| formula | system | theory | remark | log10 of the forward rate coefficient in s⁻¹ at 250 °C |
|---|---|---|---|---|
| amorphous Al2O3 surface with an OH density of 7.2 nm⁻² | reaction C5H15N2Si* + H* → CH4 + C4H12N2Si* at a full inhibitor layer of tris(dimethylamino)(methyl)silane (bound by SiMe(NMe2)3 + H* → SiC5H15N2* + C2H7N; 1.8 per nm²), 1.11 nm² surface unit cell | transition-state theory on rev-vdW-DF2//r2SCAN+rVV10 | r2SCAN+rVV10 missed its lab check on layers' densities and losses; one patch of a glass that a learned potential made; the slab has a lower form; with estimated vibrations | -0.4 |
| amorphous HfO2 surface with an OH density of 6.7 nm⁻² | reaction C3H7O* → C3H6 + O* + H* at a full inhibitor layer of isopropanol (bound by iPrOH + OH* → C3H7O* + H2O; 5.0 per nm²), 1.19 nm² surface unit cell | transition-state theory on rev-vdW-DF2//r2SCAN+rVV10 | r2SCAN+rVV10 missed its lab check on layers' densities and losses; a lower path may exist; one patch of a glass that a learned potential made; with estimated vibrations | -3.1 |